Computed values

At the DFT (PBE) level, Mn2P2S3Se3 (R3) (remark: doubtful) shows a harmonic average of the effective mass of holes over crystal directions of 0.972 mₑ. According to DFT (PBE), wurtzite CSn (ε_biax = +1.5% in the (0001) plane) has a harmonic average of the effective mass of holes over crystal directions of 0.173 mₑ, a strain energy E_s of 6.485 meV per atom and a half-trace of the in-plane stress tensor (compression negative) of 4.270 GPa.